Computed values

monoclinic hafnium dioxide, Mg-vacancy pair ($\mathrm{Mg_{Hf}}$–$\mathrm{V_{O}}$), 4-fold Hf-coordinated O site, mean distance 2.20 Å, total magnetic moment 1 μB for q = -1 and 0 μB for q = -2, metastable configuration for q = -1
functional: r2SCAN
remark: such barriers missed their lab check, and real ones can be far lower
classical activation energy for electron capture at charge -1, from the CC diagram: 0.00 eV
Marcus barrier for electron capture in charge state -1: 0.00 eV

copper (Cu) [Fm$\bar{3}$m, cubic], substitutional-interstitial Co-C pair (Co on the Cu site), 108-site supercell, pair separation 3.11 Å, 3 common host neighbors, C coordinated by 6 Cu
functional: RPBE on rescaled r²SCAN geometries
remark: not checked against measurements
binding energy E$_b$ (positive values indicate an attractive interaction): -0.023 eV

hafnium zirconate (HfZrO$_4$) [Pc, monoclinic], Al-F pair ($\mathrm{Al_{Zr}}$–$\mathrm{F_{O}}$), polar orthorhombic phase, Hf and Zr in alternate (001) planes, charge +1, spin 1/2, on the O site with 2 Hf and 1 Zr at a mean 2.11 Å, about C1 symmetry, nucleus: Hf with 7 O at 2.05 to 2.29 Å, 3.64 Å from the atom with the most spin
functional: HSE06
remark: a lower, rearranged state exists
Voronoi atomic spin population ρ: -0.001 electrons
integrated d spin density inside the atomic PAW sphere: -0.001 electrons

bare rutile SnO2(110), ordered monolayer of the phosphonic acid C12H11O3P (R-PO(OH)2 → RPO3H* + H*, R = biphenyl-4-yl, H* on a surface anion), 4.66 molecules per nm², 2 per cell
functional: rev-vdW-DF2
remark: not checked against measurements; sensitive to the slab's thickness; not every molecule is bonded to the surface; protons moved, so the layer isn't quite the equation's product
grafting energy per molecule from the vapour onto the ungrafted surface (favourable when negative): -3.10 eV
monolayer formation energy per unit area from the uncoated surface and the gas (negative if favourable): -14.5 eV/nm²

zinc-blende SiGe, Cu replacing Si, chemically ordered alloy, total spin moment of 1 μ_B in the 0 charge state and 0 μ_B in the -1 charge state
functional: HSE06 + one-dimensional multiphonon theory
remark: the spin is unsure; a lower electronic state was found; the carrier changes its orbital on the way; from an extrapolated curve; other routes probably dominate; such values missed their lab check badly, and real capture can be far faster
σ$_p$(T = 300 K) for direct multiphonon capture of a hole at a defect of charge -1: 1.9e-15 cm²
σ$_p$(T = 150 K) for direct multiphonon capture of a hole at a defect of charge -1: 1.2e-16 cm²
σ$_p$(T = 450 K) for direct multiphonon capture of a hole at a defect of charge -1: 6.2e-15 cm²
C$_p$ (300 K, direct multiphonon capture, defect charge q = -1 before capture): 3.2e-08 cm³/s
thermal activation energy of σ$_p$ near 300 K, hole capture by the defect in charge state -1: 0.09 eV

amorphous 1:3:2 indium-gallium-zinc oxide, O atom (bonded to 2 Ga and 1 Zn; 2.92 Å from the defect) at interstitial H (charge +1; as a hydroxyl; nearest metals Ga at 2.4 Å, Zn at 2.6 Å, Ga at 2.7 Å, Ga at 2.9 Å and Zn at 3.0 Å)
functional: HSE06 on r²SCAN geometries
remark: such values missed their lab check; a learned potential made the glass
¹⁷O quadrupolar coupling constant C_Q: 5.55 MHz

Ni_Sc substitutional defect at the Σ3 (112)/[1$\bar{1}$0] symmetric tilt GB in L1₂ Al$_3$Sc, with 0.61 solute atoms per square nanometre
functional: r²SCAN + Landauer transport
remark: this method missed its lab check on pure metals' clean boundaries; may not be converged
increase in resistance-area product over the clean boundary: 0.12 fΩ m²
resistance-area product: 1.90 fΩ m²
mean electron reflection probability: 51.6 %
specific Landauer conductance (per unit area): 0.2718 ×10¹⁵ S/m²

amorphous HfO2 on amorphous InGaZnO4, Hf atom (bonded to 6 O at 1.98 to 2.29 Å; 2.3 Å from the defect's centre; 0.5 Å into the amorphous HfO2 from the interface) at an O vacancy (charge +2; 0.9 Å into the amorphous InGaZnO4 from the interface) in a stack
functional: HSE06
remark: one small model of the interface; includes a wider rearrangement of the stack
IAO atomic charge of hafnium in the electronic ground state: 1.57 e

ruthenium monoaluminide (RuAl) [Pm$\bar{3}$m, cubic], Be diffusing by the vacancy mechanism, substitutional on the Al site, paired with V_Al
functional: RPBE on r²SCAN geometries
remark: not checked against measurements; the vacancy wasn't relaxed in its final electronic state; in the lowest pair an atom of Ru has filled the Al vacancy and left its own site empty
solute–vacancy binding energy (positive = attractive): 0.06 eV

wurtzite-type GaN with strontium substituted on 8.33% and zirconium on 8.33% of the cation sites, single-domain, fully relaxed Ga$_{40}$Sr$_4$Zr$_4$N$_{48}$ supercell, one special quasi-random structure
functional: r²SCAN+rVV10
remark: not checked against measurements
elastic constant C$_{11}$: 285 GPa
elastic constant C$_{12}$: 130 GPa
elastic constant C$_{13}$: 105 GPa
elastic constant C$_{33}$: 294 GPa
elastic constant C$_{44}$: 76 GPa

beta-gallia [C2/m, monoclinic], Sn-Zn pair ($\mathrm{Sn_{Ga}}$–$\mathrm{Zn_{Ga}}$), most stable configuration of each charge state
functional: HSE06
remark: the pair may not be bound; the supercell may bias an open shell's anisotropy; not checked against measurements
lowest eigenvalue of the elastic dipole tensor in charge state +2, with the Fermi level at the VBM (positive for lattice expansion): 10.1 eV
intermediate principal double-force moment of the defect (elastic dipole, positive = expansive), charge +2, Fermi level at the top of the valence band: 14.5 eV
highest principal component of the elastic dipole tensor, P$_{max}$ (charge state +2, Fermi level at the valence band maximum, positive for expansion of the host): 15.9 eV

Ta at the coincidence interface of Rh(111) with N-terminated wurtzite AlN(000-1), one solute atom per 0.75 nm², matched at 4:3 surface cells, rotated by 30°, AlN strained by -0.1% and -0.1%
functional: r2SCAN
remark: not checked against measurements; an idealized interface, with no sites tried inside the AlN
E$_{seg}$ at the most favorable segregation site, relative to a substitutional site in bulk Rh (negative if bound): -0.69 eV